Crystal & Space group & Case & Functional & Remark & Density of electronic states g(E) within roughly 0.2 eV on either side of the Fermi level [states/eV per atom] \\
\hline
Ga$_{8}$Al$_{3}$(100) surface & C2/m, no. 12 & thickness t = 4.3 Å & r²SCAN+SOC & doubtful & 0.445 \\
Y$_{2}$NiGe$_{6}$(010) surface & Amm2, no. 38 & thickness t = 4.0 Å & r²SCAN+SOC & - & 0.503 \\
BaSr$_{2}$Ca$_{4}$ & P3m1, no. 156 & - & AM05 & - & 1.286 \\
Sc$_{3}$NiAl$_{3}$Si$_{2}$(10$\bar{1}$0) surface & P$\bar{6}$2m, no. 189 & thickness t = 5.7 Å & vdW-DF2 & - & 0.437 \\